Calculated properties

ordered Mg0.25Cd0.25Zn0.5Te [P-42m]; PBEsol; average electron effective mass 0.10 m₀
ordered NaInS1.5Se0.5 [C2]; PBEsol; average electron effective mass 0.25 m₀
ordered LiGaSe1.5Te0.5 [C2]; r2SCAN; average electron effective mass 0.28 m₀
Cs2PdTe2 [Immm]; r2SCAN; average electron effective mass 0.65 m₀
ZrInNaSe3 [P21/m]; r²SCAN+rVV10; average electron effective mass 0.82 m₀
InAl4Sb5 [I-4m2]; r2SCAN; average electron effective mass 0.28 m₀
BiGaZn2O6 [R3]; PBEsol (remark: doubtful: the gap is so narrow that the bands may be inverted); average electron effective mass 0.16 m₀
CsNaLa2O4 [P-6m2]; PBEsol; average electron effective mass 0.66 m₀
Cd3Zn2SeTe4 [I-4m2]; r²SCAN+rVV10; average electron effective mass 0.10 m₀
Zn2SrF6 [C2/m]; r2SCAN; average electron effective mass 0.55 m₀
ordered Cs0.5Na0.5MgAs0.5P0.5 [Imm2]; r2SCAN; average electron effective mass 0.21 m₀
Ga4Te3Se [Pm]; r²SCAN+D3(BJ) (remark: doubtful); average electron effective mass 0.28 m₀
ordered In0.8Al0.2Sb0.4P0.6 [Cm]; r²SCAN+D3(BJ); average electron effective mass 0.07 m₀
Ba4SeS5 [Cm]; PBEsol; average electron effective mass 0.48 m₀
HgRb4P2 [R-3m]; r²SCAN+SOC; average electron effective mass 0.31 m₀
Sr2CaSe3 [P-3m1]; r2SCAN; average electron effective mass 0.39 m₀
Zn2MgBeS4 [P-42m]; PBEsol; average electron effective mass 0.24 m₀
Pb3HgSTe3 [Pm]; r²SCAN-L; average electron effective mass 0.49 m₀
Al2Se2S [Cm]; r²SCAN+D3(BJ); average electron effective mass 0.55 m₀
InNaS2 [P-3m1]; TASK; average electron effective mass 0.59 m₀
NaIBr2 [R-3m]; TASK; average electron effective mass 0.62 m₀
MoZnO4 [P21/c]; r²SCAN+D3(BJ); average electron effective mass 2.77 m₀
Cd2PbSrO2S2 [P3m1]; rVV10; average electron effective mass 0.29 m₀
Rb3Cs3H3BrCl2 [Cm]; r²SCAN+D3(BJ)-ATM; average electron effective mass 0.51 m₀
ordered MgS0.25Te0.75 [Pmn21]; LDA; average electron effective mass 0.19 m₀
SnIn2Te2S3 [P1]; HSE06; average electron effective mass 0.26 m₀
Cd3BeTeS3 [R3m]; PBEsol; average electron effective mass 0.16 m₀
Al6P5Sb [P3m1]; optB88-vdW; average electron effective mass 0.37 m₀
ScIn3O6 [R-3]; PBEsol; average electron effective mass 0.25 m₀
Al2RuZr [F-43m]; SCAN; average electron effective mass 0.27 m₀
PdRb2AsP [P21/m]; PBEsol (remark: doubtful); average electron effective mass 0.61 m₀
CdLi2GeSe2Te2 [C2]; HSE06 (remark: doubtful); average electron effective mass 0.19 m₀